[PW91] L10 NiFe (space group P4/mmm), started as Cmmm (remark: doubtful: it includes the strain energy of another functional's geometry): energy relative to the P4mm phase = -25.08 meV/atom
[PET-OMat-S (machine-learned potential)] cubic PbTiO3, initial space group: Pm-3m: energy relative to the P4mm phase = 39.85 meV/atom
[r²SCAN] O6 Pb2 Sn1 Ti1 (space group P4mm), initial symmetry: Cm (No. 8): energy relative to the P4mm phase = 0.00 meV/atom
[r²SCAN] CaTiO3 (space group Amm2): energy relative to the P4mm phase = 3.92 meV/atom
[r²SCAN] Bi2 O6 Ti1 Zn1 (space group P4/mmm) (remark: doubtful: it includes the strain energy of another functional's geometry): energy relative to the P4mm phase = 212.3 meV/atom
[LDA] O6 Te1 W1 (space group P21/c) (remark: doubtful: it includes the strain energy of another functional's geometry): energy relative to the P4mm phase = -50.30 meV/atom
[SCAN] Hf1 O3 Sr1 (space group R3m) (remark: doubtful: it includes the strain energy of another functional's geometry): energy relative to the P4mm phase = -0.03 meV/atom
[GGA-PBEsol] cubic SrTiO3: energy relative to the P4mm phase = 0.20 meV/atom
[r²SCAN] orthorhombic perovskite BaTiO3 (remark: doubtful: it includes the strain energy of another functional's geometry): energy relative to the P4mm phase = -0.80 meV/atom
[MACE-MPA-0+D3(BJ) (machine-learned potential)] KNbO3 (space group Amm2), started as Amm2: energy relative to the P4mm phase = -1.18 meV/atom